Computed values

Calculations on a surface F atom (bonded to 3 Hf; 3.6 Å below the adsorbate-free surface's top heavy atom; one of 2 alike) beside intact adsorbed InMe3 on fluorinated monoclinic HfO2(-111) with a surface F density of 18.3 × 10¹⁴ cm⁻² (coverage 0.76 per nm²) with PBEsol ΔSCF on r2SCAN+rVV10 geometries (remark: its lab check passed, but had no case like this; the surface is metastable, as it has a lower form; partly dissociated, with a bond stretched by over 18%; at best metastable, as a reacted form is lower; a bond of the surface opens) yield a core-level F 1s binding energy (from the vacuum level of the adsorbate-free surface, calibrated to one measured line) of 692.61 eV.